PBEsol gives a (11-20)-oriented surface of CoNiCu2 (P3m1) (d_slab = 3.7 Å) a density of states within about 0.2 eV of the Fermi level of 1.073 states/eV per atom, a spin polarisation near the Fermi level of -68.23 % and a largest spin moment on one atom of 1.946 μB.
PET-OMAD-S (machine-learned potential) gives TiNb7 (I4/mmm) a shear modulus (Hill average) of 18.50 GPa, a Young's modulus (Hill average) of 53.15 GPa, an elastic constant C11 of 163.9 GPa, an elastic constant C12 of 137.0 GPa, an elastic constant C13 of 118.6 GPa and an elastic constant C33 of 182.2 GPa.
SevenNet-l3i5 (machine-learned potential) gives Co2PdNi6 (C2/m) (remark: without LO-TO splitting) a top optical phonon of 290 cm-1.
r2SCAN predicts that a (11-20)-oriented surface of MgSn4Te5 (R-3m) (d_slab = 6.6 Å) has a surface energy of 0.40 J/m2.
r2SCAN+D3(BJ) predicts that a 2D sheet of WSTe (Pmma) (1-layer slab) has a cleavage energy of 0.45 J/m2.
r2SCAN predicts that cobalt replacing iridium (Co_Ir) in LaTa2Ir2 (I4/mmm) (1-in-10 replacement) has a lattice constant a of 4.445 Å, a lattice constant c of 10.63 Å, a mean distance from the doped site to its 5 nearest neighbours of 2.527 Å and a change in volume per atom of -1.188 %.
r2SCAN predicts that a neutral Si-on-Sn antisite (site 1 of 3) in Sn3Si5 (Pmm2) (32-atom cell, Si-rich) has a defect formation energy of 0.27 eV.
PBEsol gives a (100)-oriented surface of Cs2NbCl4I2 (I4/mmm) (d_slab = 3.9 Å) a work function of 4.13 eV.
GAM gives BaFeNiP2O8 (R3) (remark: doubtful: it includes the strain energy of another functional's geometry) an energy of formation of -1.89 eV/atom.
DD-RSH-CAM predicts that ordered ZrSi0.5Ge0.5O4 (I-4m2) has a theoretical band gap of 8.01 eV.
OFR2 gives hafnium replacing copper (Hf_Cu) in La2Cu2O5 (Pbam) (1-in-8 replacement) a density of states within about 0.4 eV of the Fermi level of 0.208 states/eV per atom.
PET-OMat-S+D3(BJ) (machine-learned potential) gives a 2D sheet of ordered GaTe0.5Se0.5 (Pnma) (1-layer slab) a cleavage energy of 0.29 J/m2.